With rev-vdW-DF2, we obtain for an ordered monolayer of the thiol C4H10S (R-SH → RS* + ½ H2, R = butyl) on clean copper (100) surface (packing density 4.51 molecules/nm², 2 per supercell) (remark: not checked against measurements) a work function of the surface without the monolayer of 4.81 eV.
Calculations on an ordered monolayer of the thiol C12H26S (R-SH → RS* + ½ H2, R = dodecyl) on clean gold (111) surface (packing density 3.92 molecules/nm², 2 per supercell) with r2SCAN+rVV10 on rev-vdW-DF2 geometries (remark: not checked against measurements; without the herringbone reconstruction) yield a work function of the surface without the monolayer of 5.30 eV.
Calculations on an ordered monolayer of the sulfonic acid C8H18O3S (R-SO3H → RSO3* + ½ H2, R = octyl) on clean cobalt (0001) surface (packing density 3.81 molecules/nm², 1 per supercell) with optB88-vdW on rev-vdW-DF2 geometries (remark: not checked against measurements; noisy by about 0.05 eV) yield a work function of the surface without the monolayer of 5.23 eV.
With r2SCAN+rVV10 on rev-vdW-DF2 geometries, we obtain for an ordered monolayer of the carboxylic acid C3H6O2 (R-COOH → RCOO* + ½ H2, R = ethyl) on clean molybdenum (110) surface (packing density 3.58 molecules/nm², 1 per supercell) (remark: not checked against measurements) a work function of the surface without the monolayer of 4.76 eV.